PW6B95-D3(BJ)//ωB97X-D3(BJ) run on ligand redistribution Nb(CH₃)F₄(g) + Al(CH₃)₃(g) → Nb(CH₃)₂F₃(g) + Al(CH₃)₂F(g) (remark: not checked against measurements) finished: ΔH_rxn at 298 K = -35.1 kJ mol⁻¹
LAK on r2SCAN geometries run on GaAs (F-43m) with Ca on 3.12% of the Ga sites (6.9×10²⁰ cm⁻³), periodic array of neutral dopants, at the undoped r2SCAN lattice, no spin-orbit coupling (remark: the same calculation in HSE06 missed its lab check) finished: absorption-edge blueshift = 0.313 eV
RPBE run on rhombohedral Ge1 Te1 (R3m, #160), polar rhombohedral, pulled along [21̄1̄0], all other stress components relaxed to zero (remark: past the first instability in r2SCAN) finished: true stress at 5% elongation = 2.66 GPa, true stress at 7.5% elongation = 3.84 GPa, true stress at 10% elongation = 4.86 GPa, true stress at 12.5% elongation = 5.64 GPa, true stress at 15% elongation = 6.12 GPa, true stress at 17.5% elongation = 6.49 GPa
HSE06 on r2SCAN geometries run on a-InGaZnO (In:Ga:Zn = 1:4:1), Ga atom (bonded to 4 O at 1.83 to 1.90 Å), defect-free quenched configuration #8 (remark: such values missed their lab check; a learned potential made the glass) finished: ⁷¹Ga quadrupole coupling C_Q (eQV_zz/h) = 12.3 MHz